First-principles data

r2SCAN predicts that the (001) face of CoSnIrTe2S (P21, No. 4) has an adsorption energy of whole CH4 in r2SCAN of -0.15 eV.
r2SCAN gives the (010) surface of Zn7HfTaO4N5 (Cc) an adsorption energy of whole CH4 in r2SCAN of -0.55 eV.
r2SCAN gives the (01-12) face of neodymium sesquioxide (Nd2O3) (R-3c, No. 167) an adsorption energy of whole CH4 in r2SCAN of -0.21 eV.
r2SCAN predicts that the (10-1) surface of Mg3Hf5O13 (P-1) has an adsorption energy of whole CH4 in r2SCAN of -0.26 eV.